Simulation summary

| Crystal | Space group | System | Functional | Remark | Result |
|---|---|---|---|---|---|
| Cs3Cl2Br | P-3m1 | (10-10) face, 8.6 Å film | DFT-PBEsol | - | surface energy σ 0.27 J/m^2 |
| AgCu2PS4 | Pmn21 | Au substituting for Cu, 1 in 8 | HSE12 | doubtful: the cell isn't fully relaxed | calculated largest spacing between adjacent energy levels near the Fermi level 3.006 eV; calculated highest occupied to lowest unoccupied eigenvalue gap 3.006 eV |
| romarchite (SnO) | - | substitutional titanium impurity at the tin site, 1 in 16 | r2SCAN+rVV10 | - | cell parameter a 3.775 Å; c 4.652 Å; mean dopant-site bond length (CN = 4) 1.954 Å; volumetric strain based on volume per atom -3.218 % |
| NbZn7Se8 | Cm | close pair | DFT (r2SCAN) | doubtful | largest atomic spin magnetic moment 1.982 μ_B; energy change ΔE on forming the pair from isolated defects -0.854 eV |
| NbRh2Al3 | P4/mmm | (110) surface, 6.2 Å film | hybrid DFT (HSE06) | - | vacuum work function 4.45 eV |
| Ni2CuAl3 | P4/mmm | (110) face, 8.2 Å film | DFT (LDA) | doubtful: it includes the strain energy of another functional's geometry | surface energy σ 1.76 J/m^2 |
| CdCN2 | C2/m | - | DFT-PBEsol | - | compression modulus 98 GPa |
| Ca2Ag2CuNi7 | Pm | - | SevenNet-0 (machine-learned potential) | - | compression modulus 110 GPa |
| ordered Zr0.6Ti0.4O | C2/m | - | DFT-PBEsol | - | formation energy referenced to the C2/m phases of TiO and ZrO 30.62 meV atom⁻¹ |
| ordered MoSe0.75Te1.25 | Cm | - | rev-vdW-DF2 | - | direction-averaged hole mass m_h (harmonic mean) 1.763 mₑ |
| Si5C3 | I-42m | neutral C vacancy (site 2 of 2), 40-atom cell, C-rich | r2SCAN+D3(BJ) | - | formation enthalpy 0.02 eV |
| HfPdSi | Pnma | substitutional tantalum impurity at the hafnium site, 1 in 16 | SG4 | - | calculated highest occupied to lowest unoccupied eigenvalue gap 0.000 eV |
| MnFe2Ni3 | P4/nmm | - | MEAM (force field) | - | minimum optical phonon frequency ω_min at the Γ point (imaginary modes negative) 83.14 1/cm |
| Hf6ZrTi2 | P6/mmm | - | MACE-MPA-0 (machine-learned potential) | - | volume 21.3 Å³ per atom |
| Rh2Pt5 | C2/m | (001) surface, 6.1 Å film | DFT-PBEsol | - | vacuum work function 5.21 eV |
| BaRa3F8 | Pm-3m | - | r2SCAN+D3(BJ) | - | static relative permittivity 7.6 |
| U3ReO12 | Im-3m | - | DFT (r2SCAN) | doubtful | calculated electronic band gap 0.00 eV |
| MgScRhZn | F-43m | - | r2SCAN+SOC | - | density of states within about 0.4 eV of the Fermi energy 0.574 states/eV per atom |
| Zr3IrRh2Zn3 | P-62m | - | PET-OMAD-S (machine-learned potential) | - | minimum optical phonon frequency ω_min at the Γ point (imaginary modes negative) 97.94 1/cm |
| Si3GeS8 | I-42m | - | MACE-MPA-0+D3(BJ) (machine-learned potential) | - | volume 20.8 Å³ per atom |
| Hg2ZnS3 | Cmc21 | (100) face, 12.1 Å film | DFT-PBEsol | - | surface energy σ 0.25 J/m^2 |
| RhTe6Cl3 | R-3c | - | RS-DDH | - | calculated largest spacing between adjacent energy levels near the Fermi level 1.721 eV; calculated highest occupied to lowest unoccupied eigenvalue gap 1.721 eV |
| Cu2HfTe3 | P-1 | substitutional silver impurity at the copper site (next to 1 Cu, 2 Hf and 4 Te), 1 in 8 | hybrid DFT (HSE06) | - | calculated largest spacing between adjacent energy levels near the Fermi level 0.654 eV; calculated highest occupied to lowest unoccupied eigenvalue gap 0.654 eV |
| L12 Ni3Fe | Pm-3m | substitutional niobium impurity at the nickel site, 1 in 24 | DFT (r2SCAN) | - | density of states within about 0.4 eV of the Fermi energy 0.648 states/eV per atom; electron spin polarization in an energy window around E_F -56.94 %; net spin magnetization integrated over the cell 39.67 μ_B; largest atomic spin magnetic moment 3.197 μ_B |